SCAN gives SnO [Cmc21] (at 0.5 GPa) a calculated band gap of 1.40 eV. In experiments on SnO (P4/nmm) at ambient pressure, the band gap is 0.7 eV (indirect, optical absorption).